Calculated properties

When Sc₈Se [P6̄2m] is calculated with DFT-LDA, the mean density of states in a window of roughly ±0.4 eV centred on E_F is 1.273 states/eV per atom.